Crystal, System, Method, Remark, Result
a shorted capacitor of polar (Pca21) ZrO2 (001) between NiAl(110) electrodes, "8 cation planes thick, CsCl-type NiAl strained to fit the film, abrupt single-domain model, polarization counted from cubic fluorite, at the interface that the polarization points toward", r2SCAN+rVV10, not checked against measurements; the electrode is strained by up to 7.8%; an electrode reconstructed; the film reconstructed here, areal density of Zr(film)–Ni(electrode) contacts 12.5 per nm²; shortest contact distance between film Zr and electrode Ni atoms 2.60 Å; mean separation of film Zr and electrode Ni atoms in contact across the interface 3.05 Å; areal density of Zr(film)–Al(electrode) contacts 17.5 per nm²; shortest contact distance between film Zr and electrode Al atoms 2.77 Å; mean separation of film Zr and electrode Al atoms in contact across the interface 3.10 Å
"shorted ZrO2-based FeCAP (Pca21 phase, (111) orientation) with NiSi2(111) electrodes terminated by silicon", "6 cation planes thick, fluorite-type NiSi2 strained to fit the film, abrupt single-domain model, polarization counted from cubic fluorite, at the interface that the polarization points toward", r2SCAN+rVV10, not checked against measurements; the electrode is strained by up to 5.6%, areal density of Zr(film)–Ni(electrode) contacts 6.6 per nm²; shortest contact distance between film Zr and electrode Ni atoms 3.14 Å; mean separation of film Zr and electrode Ni atoms in contact across the interface 3.28 Å